| Formula | Symmetry | Method | Result |
|---|---|---|---|
| Ca2Pt4Ge3 | Cmce | r2SCAN | volume per atom 17.9 Å^3/atom |
| Ni₂GaSi₃ | C222₁, no. 20 | r2SCAN | density ρ 5.79 g/cm^3; E_compound − E_competing phases 60 meV/atom; cohesive energy per atom 4.67 eV per atom; electronic density of states at the Fermi level N(EF) 0.15 per eV per atom |